Computed values

SevenNet-0 (machine-learned potential) predicts that CuAg3O4 (Fmmm) has a polycrystalline transverse sound velocity of 1.387 km s⁻¹ and an elastic Debye temperature θ_D of 194.0 K.
MACE-MPA-0 (machine-learned potential) predicts that Co3CuSn6 (P3m1) has a polycrystalline transverse sound velocity of 2.151 km s⁻¹ and an elastic Debye temperature θ_D of 267.5 K.
GGA-PBEsol predicts that ordered Hg0.2Zn0.8S0.4Te0.6 (Cm) has a polycrystalline transverse sound velocity of 2.008 km s⁻¹ and an elastic Debye temperature θ_D of 228.2 K.
GGA-PBEsol gives ordered Al1.5Ga0.5S2Se (Cm) a polycrystalline transverse sound velocity of 2.534 km s⁻¹ and an elastic Debye temperature θ_D of 289.0 K.
GGA-PBEsol gives Li4Ba2SrCaBi4 (C2/m) a polycrystalline transverse sound velocity of 2.034 km s⁻¹ and an elastic Debye temperature θ_D of 216.7 K.
PET-OMat-S (machine-learned potential) predicts that ordered Zn0.1Cd0.3Hg0.6S0.2Te0.8 (Cm) has a polycrystalline transverse sound velocity of 1.501 km s⁻¹ and an elastic Debye temperature θ_D of 154.8 K.
GGA-PBEsol gives C8N4H24BrCl (P21) a polycrystalline transverse sound velocity of 1.885 km s⁻¹ and an elastic Debye temperature θ_D of 302.6 K.
GGA-PBEsol predicts that LaInZnTe3 (P21/m) has a polycrystalline transverse sound velocity of 1.609 km s⁻¹ and an elastic Debye temperature θ_D of 164.9 K.
PET-OMAD-S (machine-learned potential) predicts that Cd3HgBeSTe4 (Pm) has a polycrystalline transverse sound velocity of 1.608 km s⁻¹ and an elastic Debye temperature θ_D of 173.5 K.
r²SCAN predicts that HfZr5GaBi2 (Amm2) has a polycrystalline transverse sound velocity of 2.489 km s⁻¹ and an elastic Debye temperature θ_D of 291.6 K.
GGA-PBEsol predicts that ordered K2LiAs0.5Sb0.5 (Amm2) has a polycrystalline transverse sound velocity of 1.960 km s⁻¹ and an elastic Debye temperature θ_D of 204.1 K.
PET-OMAD-S (machine-learned potential) gives Cu12Al3Ge (Im-3m) a polycrystalline transverse sound velocity of 2.379 km s⁻¹ and an elastic Debye temperature θ_D of 347.5 K.